Computed values

Q: What does PBEsol on r2SCAN geometries give for Ir solute in tungsten (Pm$\bar{3}$n, #223) (remark: the same calculation in r2SCAN missed its lab check on differences between solutes)?
A: The equilibrium activation energy of diffusion by vacancies, from its most stable site is 6.85 eV.

Task: estimate the RPBE on r2SCAN geometries result for Ga solute in aluminum (Fm$\bar{3}$m, #225) (remark: the same calculation in r2SCAN missed its lab check on differences between solutes).
Answer: equilibrium activation energy of diffusion by vacancies, from its most stable site 1.08 eV